First-principles data

When LiAlS2 (space group I-42d) is calculated with HSE06, the calculated lowest direct band-gap energy E_dir is 4.587 eV.
We ran HSE06 on CdZn4S4Te (space group No. 160) and found that its calculated lowest direct band-gap energy E_dir is 1.015 eV and its hole effective mass (harmonic mean over directions) is 0.325 mₑ.